Calculations on SiBr4 on Ir(111) with one fcc-hollow O per four surface Ir atoms in a (2×2) arrangement (undissociated, 0.98 molecules/nm²) with r²SCAN+rVV10 (remark: at best metastable, as a reacted form is lower in r2SCAN+rVV10) yield a length of the shortest adsorbate-to-surface Br-Ir bond of 2.51 Å, a length of the shortest adsorbate-to-surface Si-Ir bond of 2.45 Å, a length of the shortest adsorbate-to-surface Si-O bond of 1.71 Å and a largest-magnitude change in Br-Si bond length on adsorption (signed) of 0.329 Å.